Computed values

With DFT-PBEsol, we obtain for CdPb3Sn2Se4Te2 in C2 (remark: doubtful: it relaxed to a cell whose proportions differ from the given one's by over 8%) a heat of formation of -0.4 eV per atom.
With DFT-PBEsol, we obtain for TaRh2B4 in Immm a heat of formation of -0.6 eV per atom.
Calculations on SrYAlGa3 in R3m with DFT-HSE06 yield a heat of formation of -0.5 eV per atom.
Calculations on Sr2AuAl in R3m with r2SCAN+rVV10 yield a heat of formation of -0.5 eV per atom.
Calculations on TaWSi2C4 in P3m1 with RPA@r2SCAN yield a heat of formation of 0.1 eV per atom.
Calculations on H2ScBr5 in P1 with rev-vdW-DF2 (remark: doubtful: it includes the strain energy of another functional's geometry) yield a heat of formation of -1.1 eV per atom.
With DFT-r2SCAN, we obtain for La2AgAl7 in P4mm a heat of formation of -0.4 eV per atom.
With DFT-PBEsol, we obtain for Ga3AlNAs3 in Pmm2 a heat of formation of -0.2 eV per atom.
With r2SCAN+SOC, we obtain for Cd3Sn3BiAs2Sb3 in Cm (remark: doubtful: it includes the strain energy of another functional's geometry) a heat of formation of -0.1 eV per atom.
Calculations on CsRbIn2I4 in C2 with BLYP (remark: doubtful: it includes the strain energy of another functional's geometry) yield a heat of formation of -1.1 eV per atom.
Calculations on CuGeSbTe in R3m with DFT-r2SCAN yield a heat of formation of 0.0 eV per atom.
With DFT-PBEsol, we obtain for Zr2N in Pnnm a heat of formation of -1.4 eV per atom.